[DFT-PBEsol] tetragonal GaBAs2 in I-42d: θD from the mean sound velocity = 458.4 K
[DFT-PBEsol] LaCu2 in P6/mmm: θD from the mean sound velocity = 202.7 K
[DFT-PBEsol] rhombohedral ordered Ga0.5Al0.5As in R-3m: θD from the mean sound velocity = 244.8 K
[PET-OMAD-S (machine-learned potential)] B4 ZnO: θD from the mean sound velocity = 382.2 K; vs observed: Debye temperature 400 K (wurtzite, 300 K)